Simulation summary

* single Au adatom on monolayer h-BN under 3% of biaxial tension: r2SCAN+rVV10 nearest-neighbor N distance at the lowest-energy site 2.36 angstrom, zad − z_top(clean) at the lowest-energy site 2.37 angstrom, q_Bader at the most stable adsorption site -0.12 e, adatom local spin magnetic moment, magnitude, by Hirshfeld analysis at the energetically most favorable site 0.80 μB